DFT results

Formula, Symmetry, System, Functional, Result, measured
(010)-oriented monoclinic RbKCs₂S₆ surface, Cm, 7.6 Å film, HSE06@PBE, calculated minimum direct energy gap 2.752 eV, -
O1-cobalt dioxide, P3̄m1, "sheet, 2 layers", rev-vdW-DF2, work function Φ 7.93 eV, -
trigonal In₆As₃SbP₂, P31m, -, PBEsol, bulk modulus B 56 GPa, -
(0001)-oriented trigonal tin dioxide surface, P3₁21, 6.3 Å film, HSE06, valence band maximum below the vacuum level 9.04 eV, SnO2 (P42/mnm): ionisation energy 8.6 eV